Computed values

gas-phase ligand exchange Pt(CH₃)₂(cod) + GeH₄ → PtH(CH₃)(cod) + GeH₃CH₃, cod: 1,5-cyclooctadiene
functional: PBE0-D3(BJ)//ωB97X-D3(BJ)
remark: not checked against measurements
H(products) − H(reactants) at 298 K: -23.4 kJ/mol

gas-phase reaction WCl5 + SiH3OH → W(OSiH3)Cl4 + HCl, second reactant: a molecular model of a lone silanol, in its smallest model; surface modeled: silica
functional: PW6B95-D3(BJ)//ωB97X-D3(BJ)
remark: not checked against measurements; strong spin-orbit coupling is left out
H(products) − H(reactants) at 298 K: -38.8 kJ/mol

gas-phase ligand-exchange reaction ScCl₃ + GeH₄ → ScHCl₂ + GeH₃Cl
functional: PW6B95-D3(BJ)//ωB97X-D3(BJ)
remark: not checked against measurements
H(products) − H(reactants) at 298 K: 155.5 kJ/mol

gas-phase abstraction Rh(EtCp)(CO)2 + H → Rh(cyclo[C(CH2CH2)CHCHCHCH])(CO)2 + H2
functional: r2SCAN-D4//ωB97X-D3(BJ)
remark: the same calculation in ωB97M-V missed its lab check on transition metals' reaction enthalpies
H(products) − H(reactants) at 298 K: -26.3 kJ/mol

gas-phase protolysis MoH2Cp2 + (CH3)2NNH2 → MoH(CH3N(CH3)NH)Cp2 + H2
functional: PBE0-D3(BJ)//ωB97X-D3(BJ)
remark: the same calculation in ωB97M-V missed its lab check on transition metals' reaction enthalpies
H(products) − H(reactants) at 298 K: 64.3 kJ/mol

vapor-phase oxidative addition (OA) step RhCl₃ + Si₂H₆ → Rh(SiH₃)₂Cl₃
functional: r2SCAN-D4//ωB97X-D3(BJ)
remark: the same calculation in ωB97M-V missed its lab check on transition metals' reaction enthalpies; a ground state's spin is unsure; a species has a lower, rearranged form; an atom bridges the metal and another atom in the product; a species is a high-lying triplet, not what would really form
H(products) − H(reactants) at 298 K: -131.2 kJ/mol

gas-phase ligand-exchange reaction HfCl₄ + Ga(CH₃)₃ → Hf(CH₃)Cl₃ + Ga(CH₃)₂Cl
functional: ωB97M-V//ωB97X-D3(BJ)
remark: not checked against measurements
H(products) − H(reactants) at 298 K: 33.0 kJ/mol
free enthalpy of reaction Δ_rG at 100 °C and 1 bar: 25.9 kJ/mol
free enthalpy of reaction Δ_rG at 200 °C and 1 bar: 23.5 kJ/mol
free enthalpy of reaction Δ_rG at 300 °C and 1 bar: 21.1 kJ/mol
free enthalpy of reaction Δ_rG at 400 °C and 1 bar: 18.5 kJ/mol

gas-phase reaction of Ru(cod)(CO)₂ with CH₄ to give RuH(CH₃)(cod)(CO)₂, cod: 1,5-cyclooctadiene
functional: ωB97M-V//ωB97X-D3(BJ)
remark: this method missed its lab check on transition metals' reaction enthalpies
H(products) − H(reactants) at 298 K: -14.4 kJ/mol
free enthalpy of reaction Δ_rG at 100 °C and 1 bar: 42.1 kJ/mol
free enthalpy of reaction Δ_rG at 200 °C and 1 bar: 57.3 kJ/mol
free enthalpy of reaction Δ_rG at 300 °C and 1 bar: 72.3 kJ/mol
free enthalpy of reaction Δ_rG at 400 °C and 1 bar: 87.1 kJ/mol

reaction of MoCl₄ with PH₃ to form Mo(PH₂)Cl₃ and HCl in the gas phase
functional: PW6B95-D3(BJ)//ωB97X-D3(BJ)
remark: the same calculation in ωB97M-V missed its lab check on transition metals' reaction enthalpies
H(products) − H(reactants) at 298 K: 63.3 kJ/mol

vapor-phase oxidative addition (OA) step MoCl₄ + H₂S → MoH(SH)Cl₄
functional: CCSD(T)//ωB97X-D3(BJ)
remark: the same calculation in ωB97M-V missed its lab check on transition metals' reaction enthalpies; a species has a lower, rearranged form; the bond is only partly broken in the product
H(products) − H(reactants) at 298 K: 94.7 kJ/mol

vapor-phase oxidative addition (OA) step IrCl₃ + HI → IrHCl₃I
functional: PBE0-D3(BJ)//ωB97X-D3(BJ)
remark: the same calculation in ωB97M-V missed its lab check on transition metals' reaction enthalpies; strong spin-orbit coupling is left out
H(products) − H(reactants) at 298 K: -76.3 kJ/mol

the gas-phase ligand exchange WO2Cl2 + SiH2Cl2 → WH(O)2Cl + SiHCl3
functional: PBE0-D3(BJ)//ωB97X-D3(BJ)
remark: not checked against measurements
H(products) − H(reactants) at 298 K: 36.2 kJ/mol

gas-phase oxidative addition NbCp(CO)3 + SiH2Cl2 → NbH(SiHCl2)Cp(CO)3
functional: PBE0-D3(BJ)//ωB97X-D3(BJ)
remark: the same calculation in ωB97M-V missed its lab check on transition metals' reaction enthalpies
H(products) − H(reactants) at 298 K: -136.9 kJ/mol

PtCl₂(CO)₂ + Al(N(CH₃)₂)3 → Pt(N(CH₃)₂)Cl(CO)₂ + Al(N(CH₃)₂)2Cl (ligand exchange, gas phase)
functional: PBE0-D3(BJ)//ωB97X-D3(BJ)
remark: not checked against measurements
H(products) − H(reactants) at 298 K: -0.4 kJ/mol

vapor-phase oxidative addition (OA) step Mo(C₆H₆)(CO)₂ + H₂O → MoH(C₆H₆)(OH)(CO)₂
functional: PW6B95-D3(BJ)//ωB97X-D3(BJ)
remark: the same calculation in ωB97M-V missed its lab check on transition metals' reaction enthalpies; the path may end in a higher isomer of the product
H(products) − H(reactants) at 298 K: -41.0 kJ/mol

the gas-phase oxidative addition RhCl(CO) + SiHCl3 → RhH(SiCl3)Cl(CO)
functional: r2SCAN-D4//ωB97X-D3(BJ)
remark: the same calculation in ωB97M-V missed its lab check on transition metals' reaction enthalpies
H(products) − H(reactants) at 298 K: -213.3 kJ/mol

RuF₅ + Si₂Cl₆ → Ru(SiCl₃)F₄ + SiCl₃F (silylation, gas phase)
functional: r2SCAN-D4//ωB97X-D3(BJ)
remark: not checked against measurements; a species has a lower, rearranged form
H(products) − H(reactants) at 298 K: -262.6 kJ/mol

gas-phase reaction Hf(CH3CH(CH3)O)4 + SiH3NHSiH3 → Hf(CH3CH(CH3)O)3(N(SiH3)2) + CH3CH(CH3)OH, second reactant: a molecular model of an imide bridge; surface modeled: silicon nitride
functional: PW6B95-D3(BJ)//ωB97X-D3(BJ)
remark: not checked against measurements
H(products) − H(reactants) at 298 K: 33.6 kJ/mol